DFT results

Within DFT (r2SCAN), MnHfSr₂O₆ [No. 123] (remark: not the ground state) is found to have a magnetization M of 0.31 μ_B/atom.